Simulation summary

SG4 run on AlAuSc (P-62c, No. 190), ε_biax = -0.8% in the (10-10) plane (remark: doubtful: the k-mesh, or the interpolation on it, may be too coarse) finished: strain energy = 1.506 meV per atom
PET-OMAD-S (machine-learned potential) run on PtF4 (I41md), -0.75% uniaxial strain along [110] finished: strain energy = -1.125 meV per atom, uniaxial stress σ (positive in tension) = 0.106 GPa
PET-OMat-S (machine-learned potential) run on Ni2PtCoSi4 (Pm, No. 6), +1% [100] uniaxial strain finished: strain energy = 0.707 meV per atom, uniaxial stress σ (positive in tension) = 1.659 GPa
DFT-LDA run on SnGe3Se3Te (Amm2, No. 38), ε_biax = -1% in the (100) plane finished: strain energy = 1.675 meV per atom, mean in-plane stress σ_∥ (positive = tensile) = -1.115 GPa
MACE-MPA-0 (machine-learned potential) run on TiMnFePt (F-43m), +1.5% biaxial strain in the (001) plane finished: strain energy = 2.039 meV per atom, mean in-plane stress σ_∥ (positive = tensile) = 1.643 GPa
GGA-PBEsol run on Al2NiNd (Cmcm, No. 63), +2% [001] uniaxial strain (remark: doubtful: the cells may be in different spin or electronic states, so their differences needn't come from the stated change) finished: strain energy = -6.480 meV per atom
SevenNet-0+D3(BJ) (machine-learned potential) run on NbSr2N3 (C2/c, No. 15), ε_biax = +2% in the (001) plane finished: strain energy = 5.144 meV per atom, mean in-plane stress σ_∥ (positive = tensile) = 2.292 GPa
PET-OMat-S (machine-learned potential) run on Ni2PtCo3W2 (Pmm2, No. 25), -0.75% [001] uniaxial strain finished: strain energy = 0.509 meV per atom, uniaxial stress σ (positive in tension) = -1.829 GPa
rigid-ion Morse (force field) run on kyanite (Al2SiO5), -1.5% [010] uniaxial strain finished: strain energy = 1.988 meV per atom, uniaxial stress σ (positive in tension) = -4.660 GPa
PET-OMat-S (machine-learned potential) run on In8PdCe2 (P4/mmm, No. 123), -1.5% [100] uniaxial strain finished: strain energy = 1.446 meV per atom, uniaxial stress σ (positive in tension) = -1.249 GPa
GGA-PBEsol run on ordered Sn0.5Ge3.5C (I-4m2, No. 119), +1.5% [100] uniaxial strain, lateral dimensions fixed finished: strain energy = 1.877 meV per atom, uniaxial stress σ (positive in tension) = 2.071 GPa
PET-OMat-S (machine-learned potential) run on SnZnCl6 (R-3, No. 148), +3% equibiaxial strain in (0001), other strain components zero finished: strain energy = 5.846 meV per atom, mean in-plane stress σ_∥ (positive = tensile) = 1.173 GPa